First-principles data

When NO adsorbed on Mo(110) is calculated with detailed balance with unit sticking on r²SCAN+rVV10//rev-vdW-DF2 (remark: the same calculation in rev-vdW-DF2 missed its lab check on binding energies), the log10(k_des/s⁻¹) at 200 °C is -24.9, the log10(k_des/s⁻¹) at 300 °C is -17.7 and the log10(k_des/s⁻¹) at 400 °C is -12.6.
When the reaction O-[C3H9Si]* + InMe3 → O-InMe2* + [C3H9Si]Me (InMe3 = trimethylindium) at a full inhibitor layer of (dimethylamino)trimethylsilane (bound by SiMe3(NMe2) + H* → SiC3H9* + C2H7N; 2.8 per nm²), less one molecule per cell, on amorphous SiO2 with 4.1 OH per 100 Å² of surface (surface cell area 1.45 nm², p = 10 Pa) is calculated with transition-state theory on rev-vdW-DF2//r²SCAN+rVV10 (remark: not checked against measurements; one patch of a glass that a learned potential made; the slab has a lower form; with estimated vibrations), the log10 of the net rate per site in s⁻¹ at 150 °C, ignoring competing reactions is -22.5, the log10 of the net rate per site in s⁻¹ at 250 °C, ignoring competing reactions is -18.6 and the log10 of the net rate per site in s⁻¹ at 350 °C, ignoring competing reactions is -15.9.
When trichloro(cyclopentadienyl)hafnium adsorbed on a full inhibitor layer of bis(dimethylamino)dimethylsilane (bound by SiMe2(NMe2)2 → SiC4H12N* + C2H6N*; 1.3 per nm²), less one molecule per cell, on clean (110) facet of W (slab cell with a surface area of 1.48 nm²) is calculated with optB88-vdW//r²SCAN+rVV10 (remark: not checked against measurements; the inhibitors move aside, over an unknown barrier), the E_ads of the molecule (negative = bound) is -1.96 eV.
We ran r²SCAN on interstitial H in amorphous In-Zn oxide (In:Zn = 1:1) (162-atom sample no. 7) (remark: a learned potential made the glass; the activation energy is too high, to judge by measurements) and found that its minimax barrier for long-range diffusion starting at the lowest-energy site, charge state +1 is 1.16 eV.
When the reaction SiBrCl* → SiCl* + Br* on Si-terminated Mo3Si(110) is calculated with harmonic transition-state theory on RPBE//rev-vdW-DF2, the log₁₀ of the forward rate constant k_f (s⁻¹) at 200 °C is 9.7, the log₁₀ of the forward rate constant k_f (s⁻¹) at 300 °C is 10.3, the log₁₀ of the forward rate constant k_f (s⁻¹) at 400 °C is 10.7 and the log10 of the reverse reaction rate per site in s⁻¹ at unit coverages and 300 °C is 9.1.
When C on Ga's site in zinc-blende GaP in F-43m (charge +1, no free-carrier scattering, 1e20 defects/cm³) is calculated with PBEsol (partly with r²SCAN force constants) + T-matrix and Boltzmann transport (remark: the same calculation in r2SCAN missed its lab check on dopants that give free carriers; the defect's scattering is probably a little low), the lattice thermal conductivity at room temperature with a boundary scattering length of 20 nm is 6.27 W/m-K, the lattice thermal conductivity at room temperature with a boundary scattering length of 100 nm is 13.9 W/m-K and the lattice thermal conductivity at room temperature with a boundary scattering length of 1000 nm is 30.5 W/m-K.
We ran DD-r²SCAN on N on O's site next to interstitial H in monoclinic HfO2 in P21/c (on the O site with 3 Hf neighbours at a mean 2.08 Å, net spin 0 μB at charge +2 and 1 μB at charge +1) (remark: a lower electronic state was found; one charge is never the lowest (negative U); such values missed their lab check) and found that its vertical photoluminescence energy for electron capture at charge +2 is 0.52 eV.
We ran HSE06 on r²SCAN+rVV10 geometries on a substrate-free ZrO2 film with a thickness of 6 cation layers, cut parallel to the (010) plane of the polar Pca21 crystal (polar axis ∥ c, biaxial strain ε = +3%, uncapped) (remark: not checked against measurements; it may have no barrier to the lower form; only metastable; the k-mesh can miss a band edge) and found that its ionisation potential averaged over the two faces is 8.13 eV, its mean electron affinity of the two faces is 3.23 eV and its calculated band gap (counting any surface states) is 4.90 eV.
We ran r²SCAN-D4//ωB97X-D3(BJ) on H atom loss from gaseous RuH(PF3) to form Ru(PF3) (remark: not checked against measurements) and found that its 0 K bond dissociation energy is 2.86 eV.
When the aqueous species Cd(H3SiO4)(H2O)5⁺ (octahedral, singlet, ligand bound by 1 O, protonated at O ×3; ligand, in any protonation state: silicate) is calculated with B3LYP-D4/C-PCM with no outer waters, the Cd–O(ligand) distance is 2.198 Å, the shortest Cd–OH2 bond length is 2.352 Å and the maximum Cd–O distance to coordinated water is 2.397 Å.
When the gas-phase reaction C6H5NH2 + cyclo[CH2SiH2CH2SiH2] → C6H5NHSiH2CH2SiH2CH3 (second reactant: a molecular model of a carbosilane ring of two Si; surface modeled: a low-k organosilicate) is calculated with r²SCAN-D4//ωB97X-D3(BJ) (remark: not checked against measurements), the enthalpy change of the reaction at 298 K is -141.2 kJ/mol.
When a pair of neutral Zr and Tc atoms in vacuum (lowest-lying electronic state obtained) is calculated with scalar-relativistic r²SCAN, the energy of the next electron configuration found above the lowest at 0.3 Å separation is 0.69 eV, the energy of the next electron configuration found above the lowest at 0.4 Å separation is 0.76 eV, the energy of the next electron configuration found above the lowest at 0.45 Å separation is 0.11 eV, the energy of the next electron configuration found above the lowest at 0.5 Å separation is 0.71 eV, the energy of the next electron configuration found above the lowest at 0.6 Å separation is 0.61 eV and the energy of the next electron configuration found above the lowest at 0.7 Å separation is 0.54 eV.